Computed values

Cu2ZnGeTe4 (space group I-42m)
functional: PET-OMat-S (machine-learned potential)
V/N: 28.0 Å³ per atom

Mo₃Mn (space group No. 65)
functional: PET-OMat-S (machine-learned potential)
minimum optical phonon frequency ω_min at the Γ point (imaginary modes negative): 111.8 cm-1

CdIn₄As₄S (space group No. 160)
functional: r2SCAN meta-GGA
mass density: 5.367 g/cm³
mean nearest-neighbour distance: 2.601 Å
cell parameter a: 4.296 Å
unit cell dimension c: 52.46 Å
mean As-site bond distance (CN = 4): 2.634 Å

TaTi3CN3 (space group P3m1), on the lattice of TaW3CN3
functional: r2SCAN meta-GGA
net magnetization: 0.08 Bohr magnetons per atom

Li2ScGaSe4 (space group I-4)
functional: DFT (PBEsol)
remark: doubtful
hole conductivity effective mass (directional harmonic mean): 1.272 mₑ

ordered Cd₀.₇₅Zn₀.₂₅S₀.₂₅Te₀.₇₅ (space group No. 160)
functional: PET-OMAD-S (machine-learned potential)
remark: without LO-TO splitting
highest phonon wavenumber at q = 0 (without LO–TO splitting): 267 cm-1

YBi₂O₄Br (space group No. 123)
functional: DFT (PBEsol)
E_f: -2.08 eV/atom

ordered K₀.₅Na₀.₅ZrO₃ (space group No. 8)
functional: SevenNet-0 (machine-learned potential)
V/N: 14.6 Å³ per atom